crystal	system	theory	remark	result
surface reaction BO(ads) → B(ads) + O(ads) on Rh(211)	-	r2SCAN+rVV10//rev-vdW-DF2	not checked against measurements; the slab's lower magnetic state isn't used	reaction energy with each species adsorbed separately 0.83 eV
clean ruthenium (0001) surface	reaction Ru(EtCp)(NC4H4) → Ru(EtCp)* + NC4H4* (Ru(EtCp)(NC4H4) = (ethylcyclopentadienyl)(pyrrolyl)ruthenium) at a full inhibitor layer of butanethiol (bound by BuSH → C4H9S* + ½ H2; 5.7 per nm²), less one molecule per cell,, 1.57 nm² supercell	optB88-vdW//r2SCAN+rVV10	not checked against measurements; the inhibitors move aside, over an unknown barrier	reaction energy from the separated reactants to the adsorbed products 0.56 eV
loss of one H atom from adsorbed SiH3N(CH3)2 to the Ni/Si-terminated NiSi(111) surface, leaving SiH2N(CH3)2* and H*	-	rev-vdW-DF2	not checked against measurements	reaction energy with each species adsorbed separately -1.13 eV
the reaction Al(CH3)3Cl* + WCl5* → Al(CH3)2Cl* + W(CH3)Cl5* on W(110)	-	r2SCAN+rVV10//rev-vdW-DF2	this method puts whole depositions too far uphill; a bond is so stretched that an adsorbate may be little more than its pieces	reaction energy with each species adsorbed separately 3.24 eV
the reaction TaCpN* → TaN* + (Cp)* on N-terminated ε-TaN(10-11)	-	optB88-vdW//rev-vdW-DF2	this method puts whole depositions too far uphill	reaction energy with each species adsorbed separately 0.69 eV
β-Si3N4(0001) terminated with 6.0 NH2 and 6.0 NH groups per nm²	reaction Hf-N-H* + WF6 → Hf-N-WF5* + HF (next cycle's ligand exchange; following N-H* + HfCl4 → N-HfCl3* + HCl and then N-HfCl3* + NH3 → N-HfCl2(NH2)* + HCl and then N-HfCl2(NH2)* + NH3 → N-HfCl(NH2)2* + HCl and then N-HfCl(NH2)2* + NH3 → N-Hf(NH2)3* + HCl; the grafted Hf is bonded to one N and two NH2 of the surface), 1.50 nm² surface cell	RPBE//r2SCAN+rVV10	not checked against measurements; other bonds change too	energy change on going from the separated reactants to the separated products -0.70 eV; energy of the adsorbed products relative to the separated reactants, before desorption -0.72 eV; energy cost of desorbing the gaseous product from the surface 0.02 eV
CHCHCH* dissociation into C2H2* and CH* on the Al/Co-terminated CoAl(110) surface	-	RPBE//rev-vdW-DF2	not checked against measurements	reaction energy with each species adsorbed separately -0.90 eV
amorphous SiO2 film surface with an areal OH density of 4.1/nm²	reaction O-H* + HfCp2Cl2 → O-Hf(C5H5)Cl2* + CpH (HfCp2Cl2 = dichlorobis(cyclopentadienyl)hafnium) at a full inhibitor layer of (dimethylamino)trimethylsilane (bound by SiMe3(NMe2) + H* → SiC3H9* + C2H7N; 2.8 per nm²), 1.45 nm² supercell	optB88-vdW//r2SCAN+rVV10	not checked against measurements; a spectator ligand has slipped on or left its metal; one patch of a glass that a learned potential made; the slab has a lower form	reaction energy from the separated reactants to the adsorbed products 2.59 eV
bare TiN(100) surface	reaction [C4H9S]* + Ru(dmbd)(CO)3 → [C4H9S]Ru(dmbd)(CO)2* + CO (Ru(dmbd)(CO)3 = tricarbonyl(2,3-dimethylbutadiene)ruthenium) at a full inhibitor layer of butanethiol (bound by BuSH → C4H9S* + ½ H2; 5.6 per nm²), less one molecule per cell,, 1.78 nm² supercell	r2SCAN+rVV10	not checked against measurements; a spectator ligand has slipped on or left its metal; the reference layer relaxed to a lower form	reaction energy from the separated reactants to the adsorbed products 1.97 eV
decomposition CH3I* → CH3* + I* over MnP-structured RhSi (011), Si termination, axes b < a < c	-	optB88-vdW//rev-vdW-DF2	not checked against measurements	reaction energy with each species adsorbed separately -1.60 eV
H-passivated Si0.5Ge0.5(001) with a 2×1 reconstruction	reaction H* + H* → H2(g) (recombinative desorption) at the two atoms of one dimer (Si-H and Si-H), 2.46 nm² surface cell	RPBE//r2SCAN+rVV10	not checked against measurements; one random arrangement of the alloy	overall reaction energy, products separated 1.75 eV; reaction energy with products still adsorbed 1.76 eV; energy cost of desorbing the gaseous product from the surface -0.01 eV
the reaction CCCC* → 2 C2* on Mo(110)	-	RPBE//rev-vdW-DF2	not checked against measurements	reaction energy with each species adsorbed separately -0.98 eV